Computed values

MnCoSn4 (space group I4/m) was studied in DFT-r2SCAN, where its mean Bader charge (Mn) equals 0.48 e, its mean Bader charge (Co) equals -0.37 e and its mean Bader charge (Sn) equals -0.03 e.